Computed values

Crystal & Symmetry & Case & experiment & Theory & Remark & Average electron effective mass [mₑ] \\
\hline
trigonal AlScYN$_{3}$ & P3m1 & - & - & DFT (PBEsol) & doubtful: the gap is so narrow that the bands may be inverted & 0.27 \\
rhombohedral NbTaLi$_{2}$O$_{6}$ & R3 & biaxially strained by +1.6% in the (0001) plane & - & AM05 & - & 1.21 \\
CsLi2Cl3 & Cmcm & - & - & r2SCAN meta-GGA & - & 0.45 \\
tetragonal ZrHfSiGeO$_{8}$ & I$\bar{4}$m2 & under biaxial strain of +3.6% in the (001) plane, other dimensions fixed & - & DFT (PBE) & doubtful & 2.29 \\
monoclinic Ge$_{4}$SSe$_{2}$Te & Pm & - & - & rev-vdW-DF2 & doubtful & 0.25 \\
tetragonal LiNaI$_{6}$O$_{16}$ & P$\bar{4}$ & biaxially strained by +1.6% in the (100) plane & - & DFT (PBE) & doubtful: the cells may differ in a second way, such as a distortion that only some of them made, so their differences needn't come from the stated change & 1.32 \\
LiAlBr4 & P-4m2 & - & - & PBE+D3(BJ) & - & 0.22 \\
trigonal Al$_{3}$As$_{2}$Sb & P3m1 & strained +4.5% in shear between [11$\bar{2}$0] and [1$\bar{1}$00] & - & DFT (PBEsol) & - & 0.34 \\
Y3In2Al2GaN8 & Cm & -1.2% uniaxial strain along [100] & - & DFT (PBEsol) & - & 0.47 \\
rhombohedral SnMg$_{2}$GeO$_{6}$ & R3 & +2% axial strain along [11$\bar{2}$0] at fixed cross-section & - & DFT (PBE) & - & 0.29 \\
Cd5HgS3Se3 & P3m1 & - & - & revPBE & - & 0.06 \\
orthorhombic TiZrSrBaO$_{6}$ & Pmm2 & - & - & TASK & - & 0.78 \\
GaAl2PAs2 & Cm & -2.25% biaxial strain in the (001) plane & - & AM05 & - & 0.33 \\
Sn$_{2}$La$_{2}$O$_{7}$ pyrochlore & - & biaxially strained by -1.5% in the (001) plane & - & DFT (PBEsol) & - & 0.36 \\
monoclinic ZnMgO$_{2}$ & Cm & under uniaxial strain of +1.2% in the [010] direction & - & DFT (PBE) & - & 0.26 \\
GeSn2N4 & P21/m & - & - & DFT (PBEsol) & - & 0.13 \\
Ge2CO2 & I-4m2 & - & - & DFT-LDA & - & 0.27 \\
gamma-Ca$_{2}$SiO$_{4}$ & - & biaxially strained by -4.5% in the (001) plane & - & r2SCAN meta-GGA & - & 0.59 \\
monoclinic Al$_{2}$GaInO$_{6}$ & Cm & strained +1.5% in shear between [001] and [010] & - & r2SCAN meta-GGA & - & 0.32 \\
tetragonal Zn$_{3}$CaO$_{4}$ & I$\bar{4}$2m & +1% axial strain along [100] at fixed cross-section & - & DFT-LDA & - & 0.27 \\
elpasolite (AlNaK$_{2}$F$_{6}$) & - & - & - & GLLB-SC & - & 0.61 \\
monoclinic Al$_{3}$GaZn$_{2}$O$_{8}$ & Cm & - & - & PBEsol+D3(BJ) & - & 0.29 \\
trigonal SnO$_{2}$ & P3$_{2}$21 & - & SnO2 (P42/mnm): electron mass = 0.3 m_e (density-of-states) & revPBE & - & 0.40 \\
SrSnO2 & P4mm & - & - & rev-vdW-DF2 & - & 0.39 \\
tetragonal Cu$_{3}$Ag$_{3}$N$_{2}$ & P$\bar{4}$m2 & - & - & DFT (PBE) & - & 0.61 \\
RbLaS2 (rubidium lanthanum sulfide) & R-3m & uniaxial strain ε = -0.8% along [0001] & - & DFT (PBE) & - & 0.65 \\
monoclinic AlLuLa$_{2}$O$_{6}$ & C2/m & under uniaxial strain of +1.6% in the [001] direction & - & r2SCAN meta-GGA & - & 1.10 \\
monoclinic VTa$_{3}$S$_{10}$ & Pm & - & - & DFT (PBEsol) & - & 1.57 \\
orthorhombic TiPbO$_{3}$ & Amm2 & - & - & DFT (PBE) & - & 0.99 \\
tetragonal Ge$_{2}$Si & I$\bar{4}$m2 & biaxially strained by +2% in the (110) plane & - & rev-vdW-DF2 & doubtful: the gap is so narrow that the bands may be inverted & 0.12 \\
trigonal Al$_{2}$InP$_{3}$ & P3m1 & strained +3.6% in shear between [0001] and [1$\bar{1}$00] & - & PBE+D3(BJ) & - & 0.37 \\
monoclinic SnSiO$_{4}$ & Cc & +2.4% axial strain along [010] at fixed cross-section & - & r2SCAN meta-GGA & - & 0.54 \\